Simulation summary

We ran one-shot HSE06 on r2SCAN+rVV10 orbitals and geometries on a free-standing (001) film of 6 cation layers cut from polar orthorhombic (Pca21) HfO2 (polar axis c, 1×2 cell, with 2 × (OH⁻ added on the positive face and H⁺ added on the negative face), doped with 2 Al for Hf and 1 O vacancy per 52 Å² cell, dopants in the outermost cation layer at the polarization's negative face) (remark: the same calculation in r2SCAN+rVV10 missed its lab check; the doped film is only metastable with the dopants in the middle) and found that its energy of segregation from the centre of the film (negative if exothermic) is -0.929 eV per Al.